Computed values

Compound	System	Method	Remark	Result
Si40O40N18C10H14 model of amorphous SiOCN with 11 at.% hydrogen	one CH4 molecule, at one cell's bottleneck, in a ring of 11 Si, 2 C, 2 N and 7 O atoms, centred 2.29 Å from the nearest atom of the undisturbed glass, closest contact H to H 1.88 Å	transition-state theory on r2SCAN+rVV10	not checked against measurements; the glass is a bond-switching model; uncertain by an order of magnitude or more; a real film may be far more permeable	log10 permeability coefficient (mol m⁻¹ s⁻¹ Pa⁻¹) for that cell at 200 °C, dilute gas -19.5; log10 permeability coefficient (mol m⁻¹ s⁻¹ Pa⁻¹) for that cell at 400 °C, dilute gas -18.1
an isolated pair of neutral Cr and Re atoms	lowest electronic state found, head-on collision, by centre-of-mass energy	scalar-relativistic LDA	not checked against measurements	r_min at 300 eV 0.837 angstrom; r_min at 1000 eV 0.632 angstrom; r_min at 3000 eV 0.456 angstrom
β-Si3N4(0001) with 6.0 NH2 and 6.0 NH per nm²	reaction N-SiH2I* + NH2 → N-SiHI* + NH3 (hydrogen abstraction by a radical; following N-H* + SiH2I2 → N-SiH2I* + HI; the grafted Si is bonded to one NH of the surface), 1.50 nm² cell	transition-state theory on r2SCAN+rVV10	not checked against measurements	lg(k/s⁻¹) for passage over the barrier from the adsorbed state at 300 °C 11.0; lg(k/s⁻¹) for passage over the barrier from the adsorbed state at 400 °C 11.1
hydroxylated m-HfO2(-111) slab with 2.3 singly coordinated and 2.3 bridge-bonded OH groups per nm² of surface	Mg atom (bonded to 6 C, and to 2 O of the surface) of intact adsorbed MgCp2, coverage 0.76 per nm²	HSE06 ΔSCF on r2SCAN+rVV10 geometries	its lab check passed, but had no case like this; partly dissociated, with a bond stretched by over 18%; its calibration, in a metal, may not carry over	Mg 2p3/2 XPS binding energy referred to the vacuum level of the surface before adsorption and calibrated to a single measured peak 55.46 eV
single titanium adatom on suspended monolayer WSe2 (1H polytype) without defects	where it lands, in a periodic sheet of 81 atoms	HSE06+rVV10 on r2SCAN+rVV10 geometries	-	HOMO energy relative to the vacuum level on the atom's side -3.85 eV; E_LUMO vs. vacuum level on the side with the atom -3.33 eV
GaAs (F-43m) with S on 3.7% of the As sites (8.1×10²⁰ cm⁻³)	periodic array of neutral dopants, at the undoped r2SCAN lattice, no spin-orbit coupling	DFT-r2SCAN	the same calculation in HSE06 missed its lab check	Moss–Burstein shift from rigid-band filling of the pure host to the same electron concentration 0.826 eV; optical effective mass for the same electron doping modeled by a rigid Fermi-level shift in the undoped host 0.204 m0; unscreened Drude plasma frequency of the pure host with equivalent rigid-band electron doping 2.34 eV
bare Pnma-NiSi(010) (shortest cell edge along b)	surface Ni atom (bonded to H and 4 Si, and to Si of the adsorbate; 0.1 Å above the adsorbate-free surface's top heavy atom) beside reacted SiH4 (split into SiH3 (on Ni and Si) and H (on Si)), coverage 0.89 per nm²	r2SCAN+rVV10	the thin slab distorts; the surface is metastable, as it has a lower form; other products may be lower	bonded Ni–H distance 1.66 angstrom; minimum Ni–Si bond length 2.25 angstrom; length of the longest nickel–silicon bond 2.42 angstrom; length of the Ni-Si bond to the adsorbed species 2.50 angstrom
hydroxylated monoclinic ZrO2 (-111) surface with a bridging OH density of 4.5 nm⁻²	reaction MoCl5 → MoCl4* + Cl* at a full inhibitor layer of acetylacetone (enol) (bound by Hacac + OH* → C5H7O2* + H2O; 3.0 per nm²), 1.33 nm² cell	r2SCAN+rVV10	not checked against measurements; an unconfirmed saddle; the adsorbed precursor is ionized, so this holds only at about one per cell	E_TS − E_IS, with the adsorbed state as initial state (IS) 0.79 eV